Calculated properties

With HSE06+D3(BJ), we obtain for Mo2ReSnS8 (No. 6) (remark: doubtful: it includes the strain energy of another functional's geometry) an energy relative to the Pmm2 order with 57% unlike pairs of -9.823 meV/atom.

Calculations on V2TiReS8 (No. 38) with r²SCAN+D3(BJ) (remark: doubtful: a missing or small moment may come from starting with too little spin, or none) yield an energy relative to the Pmm2 order with 57% unlike pairs of 11.37 meV/atom.

With PBEsol, we obtain for Mg3ZnSeS2Te (Pmm2) (Pmm2 order with 29% unlike pairs) an energy relative to the Pmm2 order with 57% unlike pairs of -3.467 meV/atom.